Fe2Pt3Co3 (P-4m2) was studied in PET-OMat-S (machine-learned potential), where its bulk elastic modulus equals 34 GPa.
BiCo2CuO4 (#12) was studied in PBEsol, where its bulk elastic modulus equals 162 GPa.
Within GFN1-xTB (tight binding), Ge3Si (Cm) is found to have a bulk elastic modulus of 73 GPa.
As measured, CdS (P63mc) has a bulk modulus of 62.7 GPa (greenockite, single crystal, 298 K, adiabatic). wurtzite CdS (P63mc) was studied in AM05, where its bulk elastic modulus equals 56 GPa.
Within SevenNet-l3i5 (machine-learned potential), TaNb2Hf2C5 (#160) is found to have a bulk elastic modulus of 278 GPa.
Within PET-OMat-S (machine-learned potential), FeTiSr2O6 (#123) is found to have a bulk elastic modulus of 139 GPa.
Within PET-OMAD-S (machine-learned potential), VWSi4 (#65) is found to have a bulk elastic modulus of 196 GPa.
NbW (Cmmm) was studied in PBE, where its bulk elastic modulus equals 234 GPa.
Within PBE, Cs2BrI (P4/mmm) is found to have a bulk elastic modulus of 9 GPa.
Ag3Mg (#221) (at the lattice parameters of MgPd3) was studied in CHGNet 0.3.0 (machine-learned potential), where its bulk elastic modulus equals 153 GPa.
Sn2Ni3Ag3 (#6) was studied in PET-OMat-S (machine-learned potential), where its bulk elastic modulus equals 102 GPa.
Sn3ZrS8 (#166) was studied in MACE-MPA-0 (machine-learned potential), where its bulk elastic modulus equals 37 GPa.
HfSiC2 (#156) was studied in PET-MAD-S 1.6 (machine-learned potential), where its bulk elastic modulus equals 169 GPa.
Within PET-OMat-S (machine-learned potential), FePdTe2Se2 (#10) (remark: doubtful: it relaxed to a cell whose proportions differ from the given one's by over 8%) is found to have a bulk elastic modulus of 34 GPa.
In experiments on Sr (Fm-3m), the bulk modulus is 12.2 GPa (compressibility). Within PBEsol, Sr (Im-3m) is found to have a bulk elastic modulus of 12 GPa.
Within PET-OMat-S (machine-learned potential), Pt2PdNiGe4 (Pm) is found to have a bulk elastic modulus of 130 GPa.
Within MACE-MPA-0 (machine-learned potential), Sc2O2Te (I4/mmm) is found to have a bulk elastic modulus of 83 GPa.
Within PBEsol, SnP (tin monophosphide) (#225) (at the lattice parameters of SnAs) is found to have a bulk elastic modulus of 49 GPa.
SnSrCs2Cl6 (#123) was studied in PET-OMAD-S (machine-learned potential), where its bulk elastic modulus equals 23 GPa.
SnPbTe2 (#25) was studied in PBEsol, where its bulk elastic modulus equals 43 GPa.
Within r2SCAN+D3(BJ)-ATM, Ga3InTe2Se2 (#156) is found to have a bulk elastic modulus of 26 GPa.
Al6P5As (P-4m2) was studied in GFN1-xTB (tight binding), where its bulk elastic modulus equals 69 GPa.
MgSnN2 (magnesium tin nitride) (#160) was studied in PBE+D3, where its bulk elastic modulus equals 109 GPa.
Within PBEsol, In2CuO4 (#227) is found to have a bulk elastic modulus of 146 GPa.
Within PET-OMat-S (machine-learned potential), CdAg2GeSe4 (#39) is found to have a bulk elastic modulus of 45 GPa.
In3GaN4 (#215) was studied in PBEsol, where its bulk elastic modulus equals 146 GPa.
CdI2-type platinum(IV) selenide was studied in PBE+D3(BJ), where its bulk elastic modulus equals 71 GPa.
In2Ti3Zr3C2 (#47) was studied in SevenNet-l3i5 (machine-learned potential), where its bulk elastic modulus equals 139 GPa.
Cu3Mg2O5 (#44) was studied in MACE-MPA-0 (machine-learned potential), where its bulk elastic modulus equals 115 GPa.
Mg2AsBr (#160) was studied in PET-MAD-S 1.6 (machine-learned potential), where its bulk elastic modulus equals 30 GPa.
Ni2FeMn (#123) was studied in MACE-MPA-0 (machine-learned potential) (remark: not the ground state), where its bulk elastic modulus equals 165 GPa.
Within r2SCAN+rVV10, ZrSSe (#156) is found to have a bulk elastic modulus of 36 GPa.